Crystal & Space group & Method & Upper limit of the phonon spectrum [cm^-1] & ωLO,max at Γ [cm^-1] & Average phonon frequency [cm^-1] & ΘD from the first moment of the phonon DOS [K] & Largest phonon DOS gap [cm^-1] & Zero-point energy (ZPE) [meV per atom] \\
\hline
SnP2S6 & R3 & r²SCAN+rVV10 & 601 & 597 & 269 & 515 & 96 & 50.0 \\